First-principles data

Crystal; Case; Method; Remark; Result
adsorbate-free Co(0001); "surface Co atom (bonded to 9 Co, and to I and Hf of the adsorbate; level with the adsorbate-free surface's top heavy atom; one of 2 alike) beside intact adsorbed HfI4, adsorbate coverage of 1.19 per nm²"; PBEsol ΔSCF on r²SCAN+rVV10 geometries; "its lab check passed, but had no case like this; about the mean of a spin-split line"; core-level Co 2p3/2 binding-energy shift (relative to the substrate's own line) -0.16 eV
adsorbate-free W(110); "Co atom (in C5H5Co; bonded to 5 C, and to 4 W of the surface) of the adsorbed product of the step Co(C5H5)(CO)* → Co(C5H5)* + CO* (earlier: CoCp(CO)2 dissociates at its bond to CO), adsorbate coverage of 0.88 per nm²"; r²SCAN ΔSCF on r²SCAN+rVV10 geometries; "not checked against measurements; the product may have lower forms; less sure for a transition metal in a compound"; "core-level Co 2p3/2 binding-energy shift (relative to Co bonded to 7 C in gaseous CoCp(CO)2, after adding the adsorbate-free surface's work function) -2.84 eV; initial-state part of the Co 2p3/2 shift (relative to Co bonded to 7 C in gaseous CoCp(CO)2, after adding the adsorbate-free surface's work function) 0.38 eV; final-state (screening) part of the Co 2p3/2 shift (relative to Co bonded to 7 C in gaseous CoCp(CO)2, after adding the adsorbate-free surface's work function) -3.22 eV"